Computed values

HSE06 hybrid DFT gives ordered CdSe$_{0.2}$Te$_{0.8}$ (R3m) (-1% (0001) biaxial strain) a unit-cell parameter a of 4.538 Å, a lattice constant c of 56.55 Å, a ρ of 5.688 g/cm3, an average distance from each atom to its closest neighbor of 2.774 Å, a shortest Te–X distance (X in the first shell) of 2.812 Å and a largest Te–ligand distance in the first coordination shell of 2.842 Å.
PET-OMat-S (machine-learned potential) gives ordered Sn$_{0.6}$Ge$_{0.4}$ (Imm2) (P = 0.5 GPa) (remark: without LO-TO splitting) a highest optical phonon frequency at Γ of 222 cm⁻¹.
DFT (PBEsol) gives GaAl$_{3}$PAs$_{3}$ (Amm2) (+1.5% (001) biaxial strain) a calculated bandgap of 0.95 eV.
evGW@r2SCAN gives C40 CrSi$_{2}$ (P = 5 GPa) a calculated min. direct gap of 0.872 eV. When CrSi2 (P6222) at ambient pressure is measured, the smallest direct gap is 0.67 eV (optical absorption).